First-principles data

* ordered GaSe0.5S0.5 (space group Cm), -1% uniaxial strain along [100]: DSH (remark: doubtful: the step to a band edge, which was taken from another method's bands, may not hold here) calculated direct gap E_g,dir 3.039 eV
* SrSe2 (space group C2/c): HSE06 (remark: doubtful: differences from other cells or methods may come from unequal k-meshes, smearings or other settings) calculated direct gap E_g,dir 1.290 eV
* magnesium methanide (space group Fm-3m), +2% uniaxial strain along [111]: HSE06 calculated direct gap E_g,dir 2.238 eV, total energy per atom referenced to zero strain 2.395 meV atom⁻¹, uniaxial stress σ (positive in tension) 2.805 GPa
* Al3In2N4P (space group I-4m2), on the lattice of Ga2Al3N4P: HSE06 (remark: doubtful) calculated direct gap E_g,dir 1.016 eV
* Cd3Be2Se4Te (space group Imm2): PBE0-1/3 calculated direct gap E_g,dir 2.786 eV
* C2H6N4Se2 (space group P21/c), +1.5% biaxial strain in the (001) plane: HSE06+D3(BJ) calculated direct gap E_g,dir 2.095 eV, orientationally averaged effective hole mass (harmonic average) 1.261 mₑ, total energy per atom referenced to zero strain 0.447 meV atom⁻¹, average in-plane normal stress (+ tensile, − compressive) 0.396 GPa
* InZnGeN3 (space group Cc): HSE06 calculated direct gap E_g,dir 2.234 eV, orientationally averaged effective hole mass (harmonic average) 0.427 mₑ
* SnCsSb (space group P63mc): HSE06 calculated direct gap E_g,dir 0.576 eV
* magnesium orthogermanate (space group Imma): HSE06 calculated direct gap E_g,dir 4.979 eV [measured: Mg2GeO4 (spinel, Fd-3m): optical gap = 5.1 eV (film, spectroscopic ellipsometry)]
* CdPb5S3Te3 (space group P3m1): r²SCANh calculated direct gap E_g,dir 0.857 eV, 50th-percentile optical transition energy 2.993 eV
* AuTl2K3O2Te (space group P-4m2): LDA calculated direct gap E_g,dir 0.630 eV
* ordered Ge0.25Si0.75O2 (space group Cmmm): HSE06 calculated direct gap E_g,dir 5.986 eV